Calculated properties

Q: What does r2SCAN give for Pr3Pt2 in R-3?
A: The spectral position of the reflectivity minimum is 410 nm and the R_min at the reflectivity dip is 37 %.

Q: What does r2SCAN give for Sr2RhZn3Sn4 in P-4m2?
A: The spectral position of the reflectivity minimum is 630 nm and the R_min at the reflectivity dip is 51 %.